1. amorphous In-Ga-Zn-O (In:Ga:Zn = 3:1:1), O atom (neighbours In at 2.07 Å (which has 4 O), In at 2.14 Å (6 O), In at 2.17 Å (6 O); 1.89 Å from the defect) at an O vacancy holding one H (charge +1; as H on metal; the missing O was bonded to 3 In; nearest metals In at 2.1 Å, In at 2.1 Å, In at 2.1 Å, Ga at 3.5 Å and In at 3.8 Å): r2SCAN meta-GGA (remark: not checked against measurements; a learned potential made the glass; without the cell's charged background, about 0.2 eV higher per unit of positive charge; with the core hole its sign may differ) initial-state O 1s binding-energy shift (relative to its element's mean in the defect-free film) 0.07 eV, initial-state O 1s binding-energy shift (relative to the same atom without the defect) 0.51 eV
2. amorphous In-Ga-Zn-O (In:Ga:Zn = 1:3:2), O atom (bonded to 1 In and 2 Ga; to 2 In and 2 Ga without the defect; 2.89 Å from the defect) at an O vacancy (charge +2; the missing O was bonded to 2 In, 1 Ga and 1 Zn; nearest metals In at 2.1 Å, Ga at 2.2 Å, Zn at 2.5 Å, Zn at 3.6 Å and In at 3.6 Å): r2SCAN meta-GGA (remark: not checked against measurements; a learned potential made the glass; without the cell's charged background, about 0.2 eV higher per unit of positive charge; with the core hole its sign may differ) initial-state O 1s binding-energy shift (relative to its element's mean in the defect-free film) 0.39 eV, initial-state O 1s binding-energy shift (relative to the same atom without the defect) 0.24 eV